Calculated properties

Q: What does rev-vdW-DF2 give for Zr3Ti3CoSe2 (space group P-62m)?
A: The formation energy is -0.79 eV per atom.